Simulation summary

MEAM (force field) gives B1 AlN ((111) biaxial strain, ε = +1%) an energy relative to the unstrained cell of 3.621 meV/atom and a mean in-plane stress, positive in tension of 6.601 GPa.

LDA (VWN) predicts that WIrO4 (P-6m2, No. 187) has a density of states within about 0.2 eV of the Fermi level of 0.947 states/eV per atom.